{"compound": "gas-phase reaction TiCl4 + C6H5OH → Ti(OC6H5)Cl3 + HCl", "system": "second reactant: a molecular model of a phenolic hydroxyl; surface modeled: an oxidised carbon mask, or a resist", "method": "ωB97X-D3(BJ)", "length of the reacting Ti–Cl bond in the first reactant [angstrom]": 2.16, "first-reactant Mayer bond order for the Ti–Cl bond that undergoes reaction": 1.20, "net charge on the Ti atom in reactant 1 by Hirshfeld partitioning [e]": 0.42, "R_H–O (reacting bond in reactant 2) [angstrom]": 0.96, "MBO of the reacting H–O bond in reactant 2": 0.96}
{"compound": "gaseous TiCl2(OH)2", "system": "name: dichlorodihydroxotitanium", "method": "ωB97X-D3(BJ)", "distance from central Ti to ligand Cl [angstrom]": 2.197, "distance from central Ti to ligand O [angstrom]": 1.768, "Cl–Ti–Cl angle [°]": 109, "smallest Cl–Ti–O bond angle [°]": 109, "maximum Cl–Ti–O valence angle [°]": 110, "O–Ti–O angle [°]": 109}
{"compound": "protolytic ligand substitution of TiCl₄(g) with (CH₃)₂NNH₂(g) that produces Ti(CH₃N(CH₃)NH)Cl₃(g) and releases HCl(g)", "method": "ωB97X-D3(BJ)", "length of the reacting Ti–Cl bond in the first reactant [angstrom]": 2.16, "first-reactant Mayer bond order for the Ti–Cl bond that undergoes reaction": 1.20, "net charge on the Ti atom in reactant 1 by Hirshfeld partitioning [e]": 0.42, "R_H–N (reacting bond in reactant 2) [angstrom]": 1.01, "MBO of the reacting H–N bond in reactant 2": 0.99}
{"compound": "gaseous TiCl2(OH)⁺", "system": "singlet, cation of: dichloro(hydroxo)titanium", "method": "ωB97X-D3(BJ)", "distance from central Ti to ligand Cl [angstrom]": 2.110, "distance between the titanium and oxygen atoms [angstrom]": 1.698, "Cl–Ti–Cl angle [°]": 113, "Cl–Ti–O angle [°]": 113}
{"compound": "an intermediate of the gas-phase insertion Ti(CH3)Cl3 + SiH2 → Ti(SiH2Cl)(CH3)Cl2", "system": "singlet, with both the old and the new bonds", "method": "ωB97X-D3(BJ)", "titanium–chlorine distance for the bond that the reaction cleaves [angstrom]": 2.57, "Mayer bond index of the Ti-Cl bond that the reaction cleaves": 0.42, "distance between the Ti and Si atoms that become bonded in the reaction [angstrom]": 2.45, "titanium-silicon bond order from Mayer analysis for the bond that the reaction forms": 0.88, "distance between the Si and Cl atoms that become bonded in the reaction [angstrom]": 2.14, "silicon-chlorine bond order from Mayer analysis for the bond that the reaction forms": 0.88}
{"compound": "reactant complex of the gas-phase abstraction TiCpCl3 + H → TiCpCl2 + HCl", "system": "doublet state", "method": "ωB97X-D3(BJ)", "titanium–chlorine distance for the bond that the reaction cleaves [angstrom]": 2.21, "Mayer bond index of the Ti-Cl bond that the reaction cleaves": 1.13, "distance between the H and Cl atoms that become bonded in the reaction [angstrom]": 3.78, "hydrogen-chlorine bond order from Mayer analysis for the bond that the reaction forms": 0.00}
{"compound": "insertion reaction TiCl₄ + SiF₂ → Ti(SiClF₂)Cl₃ in the gas phase", "method": "ωB97X-D3(BJ)", "length of the reacting Ti–Cl bond in the first reactant [angstrom]": 2.16, "first-reactant Mayer bond order for the Ti–Cl bond that undergoes reaction": 1.20, "net charge on the Ti atom in reactant 1 by Hirshfeld partitioning [e]": 0.42}
{"compound": "gaseous TiCl(OMe)⁻", "system": "doublet, anion of: chloro(methoxo)titanium", "method": "ωB97X-D3(BJ)", "distance between the titanium and chlorine atoms [angstrom]": 2.325, "distance between the titanium and oxygen atoms [angstrom]": 1.828, "Cl–Ti–O angle [°]": 179}
{"compound": "gaseous TiCl4(NMe3)", "system": "name: tetrachloro(trimethylamine)titanium", "method": "ωB97X-D3(BJ)", "distance from central Ti to ligand Cl [angstrom]": 2.202, "distance between the titanium and nitrogen atoms [angstrom]": 2.373, "smallest Cl–Ti–Cl bond angle [°]": 95, "widest Cl–Ti–Cl angle [°]": 119, "smallest Cl–Ti–N bond angle [°]": 85, "maximum Cl–Ti–N valence angle [°]": 180}
{"compound": "gaseous TiCl2(OEt)⁻", "system": "triplet, anion of: dichloro(ethoxo)titanium", "method": "ωB97X-D3(BJ)", "distance from central Ti to ligand Cl [angstrom]": 2.377, "distance between the titanium and oxygen atoms [angstrom]": 1.859, "Cl–Ti–Cl angle [°]": 114, "smallest Cl–Ti–O bond angle [°]": 122, "maximum Cl–Ti–O valence angle [°]": 124}
{"compound": "the gas-phase protolysis TiCl4 + HI → TiCl3I + HCl", "method": "ωB97X-D3(BJ)", "length of the reacting Ti–Cl bond in the first reactant [angstrom]": 2.16, "first-reactant Mayer bond order for the Ti–Cl bond that undergoes reaction": 1.20, "net charge on the Ti atom in reactant 1 by Hirshfeld partitioning [e]": 0.42, "R_H–I (reacting bond in reactant 2) [angstrom]": 1.61, "MBO of the reacting H–I bond in reactant 2": 0.99}
{"compound": "gaseous [TiCl4]2", "method": "PBE0-D3(BJ)", "d(Ti-Cl), centre to ligand [angstrom]": 2.166, "IAO partial charge of the central Ti atom [e]": 1.17, "net atomic charge of the central titanium atom by Bader partitioning [e]": 2.07, "separation of the two central atoms [angstrom]": 4.888}